Within r2SCAN, the Rh2Ru5(100) surface [C2/m] (13.2 Å thin film) is found to have a mean distance to the nearest neighbour of 2.595 Å, a distance between the film's outermost nuclei of 12.32 Å and a shortest distance between two atoms of 2.507 Å. the Ni3Pd2PtSi3(010) surface [Amm2] (10.5 Å thin film) was studied in PBEsol, where its mean distance to the nearest neighbour equals 2.325 Å, its distance between the film's outermost nuclei equals 9.137 Å and its shortest distance between two atoms equals 2.270 Å. The (100) surface of NiFe [P4/nmm] (3.7 Å film) was studied in PBE, where its mean distance to the nearest neighbour equals 2.360 Å, its distance between the film's outermost nuclei equals 2.342 Å and its shortest distance between two atoms equals 2.279 Å. A (010)-oriented slab of TiNi (thickness ~10 Å, Pt replacing the outermost Ni atoms) was studied in PBEsol, where its mean distance to the nearest neighbour equals 2.482 Å, its height between the outermost atoms equals 8.183 Å and its distance from a replaced site to the nearest atom of the rest of the film equals 2.489 Å. Within PBEsol, the (11-20) surface of InGaAlP3 [P3m1] (7.9 Å film) is found to have a mean distance to the nearest neighbour of 2.366 Å, a distance between the film's outermost nuclei of 6.771 Å and a shortest distance between two atoms of 2.312 Å. Within PBE, the (001) surface of Ni [Fm-3m] (14.1 Å film) is found to have a mean distance to the nearest neighbour of 2.464 Å, a distance between the film's outermost nuclei of 12.20 Å and a shortest distance between two atoms of 2.441 Å. Within PBE, the FeMnGe4(100) surface [I422] (8.9 Å thin film) is found to have a mean distance to the nearest neighbour of 2.429 Å, a distance between the film's outermost nuclei of 7.783 Å and a shortest distance between two atoms of 2.376 Å. Within PBEsol, the alpha-zirconium(10-10) surface (11.0 Å thin film) is found to have a mean distance to the nearest neighbour of 3.102 Å, a distance between the film's outermost nuclei of 8.948 Å and a shortest distance between two atoms of 3.075 Å. Within PBE, the NaKGe7(11-20) surface [P3m1] (6.3 Å thin film) is found to have a mean distance to the nearest neighbour of 2.676 Å, a distance between the film's outermost nuclei of 6.634 Å and a shortest distance between two atoms of 2.528 Å. A (001)-oriented slab of iron disulfide (thickness ~8 Å, Se replacing the outermost S atoms) was studied in LDA, where its mean distance to the nearest neighbour equals 2.151 Å, its height between the outermost atoms equals 6.894 Å and its distance from a replaced site to the nearest atom of the rest of the film equals 2.253 Å. Within PBEsol, the barium selenite(010) surface [P2_1/m] (11.3 Å thin film) is found to have a mean distance to the nearest neighbour of 1.899 Å, a distance between the film's outermost nuclei of 10.82 Å and a shortest distance between two atoms of 1.689 Å. the TiZrSi4(010) surface [Amm2] (7.2 Å thin film) was studied in PBEsol, where its mean distance to the nearest neighbour equals 2.491 Å, its distance between the film's outermost nuclei equals 5.936 Å and its shortest distance between two atoms equals 2.377 Å.